Computed values

Formula, Symmetry, Functional, Result
Li2AgSn, Fm-3m, r2SCAN meta-GGA, DOS at the Fermi level (SOC included) 0.28 per eV per atom
Bi2MgVO6, P21/c, r²SCAN+U, nearest-neighbour V–O distance 1.86 Å; nearest-neighbour Mg–O distance 2.07 Å; nearest-neighbour Bi–O distance 2.27 Å